Simulation summary

According to DFT (r2SCAN), SrRuTeO6 in P312, trigonal (under uniaxial strain of -1.6% in the [0001] direction) has a magnetic moment of 0.22 μB/atom.